LiCo2F6 (C2) by r²SCAN+U -> heat of formation -2.41 eV per atom
CoCsH$_{3}$K (Cmcm, no. 63) by r2SCAN -> average volume per atom 20.5 A^3/atom
As$_{2}$Mn$_{2}$Sr (I4/mmm, no. 139) by r²SCANh -> theoretical direct band gap 1.53 eV, calculated density 5.15 g/cc, decomposition energy ΔE$_{d}$ (compound minus competing phases) 36 meV atom⁻¹
CoMg (Fd$\bar{3}$m, no. 227), double counting: fixed, kelvin: 600 by PBEsol+DMFT at 600 K with a fixed double counting -> minimum of the magnetic-ion character at the VBM and at the CBM (DMFT, 0 if gapless or if the gap is set by a wide band) 0.00 %
ScNi2 (Fd-3m), (210) surface, no spin by r2SCAN -> electron work function 3.83 eV
GaO$_{4}$P (I4$_{1}$, no. 80) by an optimally tuned hybrid (PBE-based) -> optimally tuned α$_{SR}$ 35.1 %, spread Ω of the Wannier function used in the optimal tuning 0.85 Å²
Co$_{3}$Lu$_{2}$Ru (P6$_{3}$/mmc, no. 194), (10$\bar{1}$1)-oriented surface by r2SCAN -> electron work function 3.18 eV
As$_{2}$Se$_{5}$Zr (C2, no. 5) by r²SCAN+rVV10 -> average volume per atom 25.9 A^3/atom